Simulation summary

Formula	Space group	Functional	Lattice constant a [Å]	Lattice constant c [Å]	Density [g/cm³]	Mean distance to the nearest neighbour [Å]	Shortest distance from S to its first shell of neighbours [Å]	Longest distance from S to its first shell of neighbours [Å]
CdZn₅S₆	R3	HSE	6.733	19.07	4.202	2.363	2.336	2.519